## hexagonal titanium [P6₃/mmc], isolated 0.93 nm thick (0001) slab, 4 atomic layers
r2SCAN meta-GGA results
remark: the relaxation wasn't fully converged; magnetic here, unlike the bulk, perhaps spuriously
relaxed d_1,2 (top layer = 1): 2.186 angstrom
relaxed d_2,3 (top layer = 1): 2.475 angstrom
relaxed d_3,4 (top layer = 1): 2.186 angstrom